Computed values

With a study of an altermagnet's splitting in HSE06 (with r2SCAN's k-mesh correction), we obtain for Mo2KBr5F2 [C2] (remark: from a coarse k-mesh) an average altermagnetic splitting ⟨ΔE⟩ from HSE06 of 0.039 eV.
With a test of r2SCAN's magnetic order (no splitting calculated), we obtain for TiCuLa2O6 [P21/c] an average altermagnetic splitting ⟨ΔE⟩ from HSE06 of 0.000 eV.
Calculations on MnSeO3 [Pnma] with a study of an altermagnet's splitting in HSE06 (with r2SCAN+U+rVV10's k-mesh correction) (remark: from a coarse k-mesh) yield an average altermagnetic splitting ⟨ΔE⟩ from HSE06 of 0.014 eV.
With a study of an altermagnet's splitting in HSE06 (with r2SCAN+rVV10's k-mesh correction), we obtain for K2TcCl6 [P21/c] an average altermagnetic splitting ⟨ΔE⟩ from HSE06 of 0.005 eV.
Calculations on rutile FeF2 [P42/mnm] with a study of an altermagnet's splitting in HSE06 (with r2SCAN+U's k-mesh correction) yield an average altermagnetic splitting ⟨ΔE⟩ from HSE06 of 0.011 eV.
With a test of r2SCAN's magnetic order (no splitting calculated), we obtain for NiMgS4 [P21/c] an average altermagnetic splitting ⟨ΔE⟩ from HSE06 of 0.000 eV.
With a study of an altermagnet's splitting in HSE06 (with r2SCAN's k-mesh correction), we obtain for IrAgKF7 [C2/c] (remark: from a coarse k-mesh) an average altermagnetic splitting ⟨ΔE⟩ from HSE06 of 0.035 eV.
Calculations on CrMnCl4 [P21212] with a test of r2SCAN+U's magnetic order (no splitting calculated) yield an average altermagnetic splitting ⟨ΔE⟩ from HSE06 of 0.000 eV.
Calculations on CoKF3 [Pm-3m] with a study of an altermagnet's splitting in HSE06 (with r2SCAN+U's k-mesh correction) yield an average altermagnetic splitting ⟨ΔE⟩ from HSE06 of 0.001 eV.
Calculations on Cu(OH)F [P21/c] with a test of r2SCAN+rVV10's magnetic order (no splitting calculated) yield an average altermagnetic splitting ⟨ΔE⟩ from HSE06 of 0.000 eV.
With a study of an altermagnet's splitting in HSE06 (with r2SCAN's k-mesh correction), we obtain for Na2FeO3H [Cc] (remark: from a coarse k-mesh) an average altermagnetic splitting ⟨ΔE⟩ from HSE06 of 0.044 eV.
With a test of r2SCAN+U's magnetic order (no splitting calculated), we obtain for Mn2GeO6 [P42/mnm] an average altermagnetic splitting ⟨ΔE⟩ from HSE06 of 0.000 eV.